Co₄Se₄BrCl₃ in P1 was studied in DFT-LDA (remark: doubtful: it includes the strain energy of another functional's geometry), where its energy of mixing from CoSeBr and CoSeCl in the C2/m structure equals 2.789 meV/atom.